Simulation summary

HISS predicts that Re on Ga's site in wurtzite GaN (P63mc) (net spin 1 μB at charge +1 and 0 μB at charge 0) (remark: such values missed their lab check) has a relaxation energy (charge +1, from the geometry of charge 0) of 0.58 eV, a Huang Rhys factor (charge +1, from the geometry of charge 0) of 12, an effective phonon energy (charge +1, along the +1/0 configuration coordinate) of 41 meV, a relaxation energy (charge 0, from the geometry of charge +1) of 0.56 eV, a Huang Rhys factor (charge 0, from the geometry of charge +1) of 12 and an effective phonon energy (charge 0, along the +1/0 configuration coordinate) of 40 meV.